zincblende Ge$_{0.5}$Si$_{0.5}$ (space group F$\bar{4}$3m, no. 216), Pd$_{Ge}$, growth conditions chosen to minimise the dopant's formation energy, chemical potentials of -1.02 eV (Pd) and 0 eV (Ge) referenced to the elements
functional: r2SCAN with HSE06 band edges
remark: the defect may not keep this charge in a larger cell; not checked against measurements
formation energy with Fermi level at valence band top (charge +2): 2.21 eV

BN (space group F-43m), Li on B's site, in the growth that favours it most, with chemical potentials relative to the elements of -0.7 eV for Li and -1.6 eV for B
functional: r2SCAN with HSE06 band edges + a polaron self-interaction correction
remark: not checked against measurements
formation energy with Fermi level at valence band top (charge -1): 7.08 eV